Simulation summary

At the PBEsol level, S diffusion along the coincidence interface between Rh (111) and the N-terminated (0001) face of WC-type TaN (16:13 heterointerface supercell, azimuthal angle 13.9°, misfit strain of 1.5% and 1.5% accommodated in TaN) (remark: the same calculation in r2SCAN missed its lab check; an idealized interface) shows a vacancy-mediated migration barrier of substitutional S on Rh sites along [-101], as an S–vacancy pair of 1.83 eV and a vacancy-mediated migration barrier of substitutional S on Rh sites along [1-21], as an S–vacancy pair of 1.83 eV.